Task: estimate the HSE06 + Boltzmann transport with a constant mean free path result for L12 Al3Lu (structure optimized with r2SCAN) (remark: the same calculation in r2SCAN missed its lab check).
Answer: apparent carrier density from the size of the mean Hall coefficient at 295 K 5.26 ×10²² cm⁻³ and Hall mobility at 295 K per nm of mean free path 0.898 cm²/(V s)

Q: What does LAK + Boltzmann transport with a constant mean free path give for Hf4Al3 (space group P6/mmm) (r2SCAN structure) (remark: the same calculation in r2SCAN missed its lab check; the mean Hall coefficient's sign depends on the scattering that is assumed; so anisotropic that a polycrystal's value can lie far from the mean)?
A: The apparent carrier density from the size of the mean Hall coefficient at 295 K is 1.12 ×10²² cm⁻³ and the Hall mobility at 295 K per nm of mean free path is 2.36 cm²/(V s).

Task: estimate the LAK + Boltzmann transport with a constant mean free path result for cubic Ca3Ag8 (space group Im-3m, No. 229) (structure optimized with r2SCAN) (remark: the same calculation in r2SCAN missed its lab check).
Answer: apparent carrier density from the size of the mean Hall coefficient at 295 K 1.39 ×10²² cm⁻³ and Hall mobility at 295 K per nm of mean free path 2.30 cm²/(V s)

Q: What does PBEsol + Boltzmann transport with a constant mean free path give for Chevrel LiMo6Se8 (structure optimized with r2SCAN) (remark: the same calculation in r2SCAN missed its lab check; the mean Hall coefficient's sign depends on the scattering that is assumed)?
A: The apparent carrier density from the size of the mean Hall coefficient at 295 K is 3.51 ×10²² cm⁻³ and the Hall mobility at 295 K per nm of mean free path is 0.425 cm²/(V s).

Task: estimate the r2SCAN + spin-orbit coupling + Boltzmann transport with a constant mean free path result for cubic Mg4Ir7As6 (space group Im-3m, No. 229) (structure optimized with r2SCAN) (remark: the same calculation in r2SCAN missed its lab check).
Answer: apparent carrier density from the size of the mean Hall coefficient at 295 K 1.66 ×10²² cm⁻³ and Hall mobility at 295 K per nm of mean free path 1.15 cm²/(V s)

Q: What does LAK + Boltzmann transport with a constant mean free path give for hexagonal Ta5Ge3B (space group P6_3/mcm, No. 193) (structure optimized with r2SCAN) (remark: the same calculation in r2SCAN missed its lab check)?
A: The apparent carrier density from the size of the mean Hall coefficient at 295 K is 8.98 ×10²² cm⁻³ and the Hall mobility at 295 K per nm of mean free path is 0.426 cm²/(V s).

Task: estimate the PBEsol + Boltzmann transport with a constant mean free path result for tetragonal Mg2Ir5ZnB2 (space group P4/mbm, No. 127) (structure optimized with r2SCAN) (remark: the same calculation in r2SCAN missed its lab check; so anisotropic that a polycrystal's value can lie far from the mean).
Answer: apparent carrier density from the size of the mean Hall coefficient at 295 K 4.33 ×10²² cm⁻³ and Hall mobility at 295 K per nm of mean free path 1.17 cm²/(V s)

Task: estimate the PBEsol + Boltzmann transport with a constant mean free path result for tetragonal PdCu4 (space group P4_2/m, No. 84) (structure optimized with r2SCAN) (remark: the same calculation in r2SCAN missed its lab check).
Answer: apparent carrier density from the size of the mean Hall coefficient at 295 K 26.9 ×10²² cm⁻³ and Hall mobility at 295 K per nm of mean free path 0.233 cm²/(V s)

Task: estimate the r2SCAN + Boltzmann transport with a constant mean free path result for tetragonal Ta5Ga3 (space group I4/mcm, No. 140) (structure optimized with r2SCAN) (remark: this method missed its lab check; so anisotropic that a polycrystal's value can lie far from the mean).
Answer: apparent carrier density from the size of the mean Hall coefficient at 295 K 1.19 ×10²² cm⁻³ and Hall mobility at 295 K per nm of mean free path 2.39 cm²/(V s)

Task: estimate the PBEsol + Boltzmann transport with a constant mean free path result for cubic Ni3InN (space group Pm-3m, No. 221) (structure optimized with r2SCAN) (remark: the same calculation in r2SCAN missed its lab check).
Answer: apparent carrier density from the size of the mean Hall coefficient at 295 K 1.00 ×10²² cm⁻³ and Hall mobility at 295 K per nm of mean free path 3.13 cm²/(V s)

Q: What does LAK + Boltzmann transport with a constant mean free path give for Sc2Ni2Sn (space group P4/mbm) (r2SCAN structure) (remark: the same calculation in r2SCAN missed its lab check; the mean Hall coefficient's sign depends on the scattering that is assumed; so anisotropic that a polycrystal's value can lie far from the mean)?
A: The apparent carrier density from the size of the mean Hall coefficient at 295 K is 2.38 ×10²² cm⁻³ and the Hall mobility at 295 K per nm of mean free path is 2.13 cm²/(V s).

Task: estimate the r2SCAN + Boltzmann transport with a constant mean free path result for CuCo2S4 (space group Fd-3m) (r2SCAN structure) (remark: this method missed its lab check).
Answer: apparent carrier density from the size of the mean Hall coefficient at 295 K 1.27 ×10²² cm⁻³ and Hall mobility at 295 K per nm of mean free path 2.43 cm²/(V s)